DFT results

With RPBE on r2SCAN geometries, we obtain for Cu on Ni's site in amorphous Ni50Zr50 (mean over sites) (remark: the same calculation in r2SCAN missed its lab check; a learned potential made the glass; only 1 site gave a value; sites were chosen for an easy hop of the host's atom) a ΔQ relative to Ni self-diffusion (ΔE_m − E_b, vacancy mechanism, E_b > 0 for attraction) of -0.03 eV.